## Y2InGaSe6 in P-3m1
DFT (PBE) results
V/N: 29.8 Å^3/atom